{"compound": "ZrSnTi2Se8", "system": "two-dimensional (2D) nanosheet", "method": "PBE+U", "remark": "doubtful: it includes the strain energy of another functional's geometry", "mixing enthalpy ΔH_mix with respect to ZrTiSe4 and SnTiSe4 in the same 2D structure [meV per atom]": 10.25}